Calculated properties

Calculations on a Ga atom (bonded to 5 O; 3.24 Å from the defect) at interstitial H (charge -1; as a hydroxyl; nearest metals In at 2.5 Å, In at 2.7 Å, Ga at 2.9 Å, In at 3.0 Å and Ga at 3.0 Å) in amorphous InGaZnO4 of low density (5.53 g/cm³) with r2SCAN meta-GGA (remark: such values missed their lab check; a learned potential made the glass; it may ionize in a larger cell; metals trap two of the electrons, and in HSE06 such forms are almost never as stable as charge +1; the sign means little, as η is near 1) yield a ⁷¹Ga quadrupolar coupling constant C_Q of 5.9 MHz and an asymmetry parameter of the nuclear quadrupole interaction of 0.98.